First-principles data

Task: estimate the r2SCAN + SOC result for electrons in the conduction band of ReO3-type uranyl oxide (remark: The undoped crystal's own electrons and holes change the coefficient by 10 μV/K or more up to 10¹⁹ per cm³ at 900 K, and the second set's often at heavier doping and lower temperature too. Those values, of which some even have their sign reversed, hang on the gap, and on giving electrons and holes the same relaxation time. r2SCAN usually makes a gap too narrow. HSE06 gives these bands a gap of 2.39 eV).
Answer: Seebeck coefficient at 600 K (doping 1e+18 per cm³) -764 μV/K, Seebeck coefficient at 600 K (doping 1e+19 per cm³) -569 μV/K, Seebeck coefficient at 600 K (doping 1e+20 per cm³) -374 μV/K and Seebeck coefficient at 600 K (doping 1e+21 per cm³) -196 μV/K